We ran r2SCAN+SOC on Pd-site Bi (Bi_Pd) (site 2 of 2) in TiAl3-type Pd3In (space group I4/mmm, No. 139) (1 out of 24) (remark: doubtful: it includes the strain energy of another functional's geometry) and found that its substitution energy is 1.48 eV.
When W substituting for Mo (site 2 of 4) in TaMo15 (space group Pm-3m) (1 in 30) is calculated with SOGGA (remark: doubtful: it includes the strain energy of another functional's geometry), the substitution energy is -0.01 eV.
We ran vdW-DF3-opt1 on Cd substituting for Al (3-fold site) in Mg3FeAl9Si5 (space group P-62m) (1 in 18) (remark: doubtful: it includes the strain energy of another functional's geometry) and found that its substitution energy is 0.90 eV.
When Pb-site Nb (Nb_Pb) in α-plumbous oxide (space group P4/nmm, No. 129) (1 out of 16) is calculated with DFT-HSE06 (remark: doubtful: it includes the strain energy of another functional's geometry), the substitution energy is -0.71 eV.
We ran PET-OMat-S (machine-learned potential) on Nb substituting for Hf (13-fold site) in Hf4Pd (space group I4/mmm) (1 in 20) and found that its substitution energy is 0.50 eV.
When Au-site Li (Li_Au) in Ti4AuC2As (space group P-6m2, No. 187) (1 out of 4) is calculated with rMS-RPBEl (remark: doubtful: it includes the strain energy of another functional's geometry), the substitution energy is 1.03 eV.
When In substituting for Ge (next to 3 Ir and 6 Mg) in MgIrGe (space group P-62m) (1 in 9) is calculated with SevenNet-0 (machine-learned potential), the substitution energy is 0.89 eV.
We ran r2SCAN+SOC on As-site Ge (Ge_As) (site 4 of 4) in InGa6As7 (space group I-4m2, No. 119) (1 out of 35) (remark: doubtful: it includes the strain energy of another functional's geometry) and found that its substitution energy is 1.36 eV.
We ran r2SCAN+rVV10 on Mo-site Rh (Rh_Mo) in 3R-moly disulfide (1 out of 16) (remark: doubtful: it includes the strain energy of another functional's geometry) and found that its substitution energy is 4.17 eV.
We ran DFT-r2SCAN on O-site P (P_O) (2-fold site) in PdHgRh2O6 (space group Cmmm, No. 65) (1 out of 18) and found that its substitution energy is 1.88 eV.
We ran MACE-MPA-0 (machine-learned potential) on La-site Nb (Nb_La) in orthorhombic perovskite lanthanum gallium oxide (1 out of 8) and found that its substitution energy is 5.00 eV.
When Pb substituting for In (12-fold site) in BaPt4In6 (space group P-6m2) (1 in 18) is calculated with DFT-HSE06, the substitution energy is 0.57 eV.
When Fe-site Mn (Mn_Fe) (site 2 of 2) in LiFeO3 (space group P1, No. 1) (1 out of 6) is calculated with DFT-HSE06 (remark: not the ground state; doubtful: it includes the strain energy of another functional's geometry), the substitution energy is -0.65 eV.
When Zr-site Ca (Ca_Zr) in t-zirconium(IV) oxide (1 out of 16) is calculated with DFT-r2SCAN, the substitution energy is 7.22 eV.
When Si-site Zn (Zn_Si) in CdI2-type silicon(IV) sulfide (1 out of 9) is calculated with DFT (LDA) (remark: doubtful: it includes the strain energy of another functional's geometry), the substitution energy is 2.08 eV.
We ran vdW-DF on Zn-site Ga (Ga_Zn) in LaIrZn (space group P31m, No. 157) (1 out of 9) (remark: doubtful: it includes the strain energy of another functional's geometry) and found that its substitution energy is -0.23 eV.